{"compound": "cubic BaMg3O4", "space_group": "Pm-3m, no. 221", "method": "MACE-MPA-0 (machine-learned potential)", "remark": "doubtful: the cell and its end members may not have kept one structure", "alloy formation enthalpy from the Fm-3m parent compounds MgO and BaO [meV per atom]": 662.8}
{"compound": "tetragonal BaMgO2", "space_group": "P4/mmm, no. 123", "method": "r2SCAN", "remark": "doubtful: the cell and its end members may not have kept one structure", "alloy formation enthalpy from the Fm-3m parent compounds MgO and BaO [meV per atom]": 680.4}
{"compound": "cubic Ba3MgO4", "space_group": "Pm-3m, no. 221", "method": "rigid-ion Morse (force field)", "remark": "doubtful: the cell and its end members may not have kept one structure", "alloy formation enthalpy from the Fm-3m parent compounds MgO and BaO [meV per atom]": 333.8}